Computed values

crystal	case	method	remark	result
C interstitial near the 4H-SiC(11-20)/nitrided SiO2 interface	0.1 Å into amorphous SiO2 from interface 2, bonded to 1 H + 1 N + 1 Si at charge +2 and to 1 O + 2 Si at charge -2	DFT-r2SCAN	one site in one model; includes a wider rearrangement of the stack; its rebonding leaves an atom further out short of a bond; the defect moves or rebonds away from this site; not converged with the cell's size; the same calculation in HSE06 missed its lab check	effective correlation energy U (charge -1) -0.62 eV
V_Ga near the interface of SiO2 on the polar faces of Al0.25Ga0.75N	5.8 Å into the Al0.25Ga0.75N from interface 1, the metal face, (0001), of Al0.25Ga0.75N against SiO2, site bonded to 4 N	HISS	one site in one model; the defect moves or rebonds away from this site; not converged with the cell's size; an unsure charge correction; a broken-symmetry spin state; the same calculation in HSE06 missed its lab check	effective correlation energy U (charge +2) 0.24 eV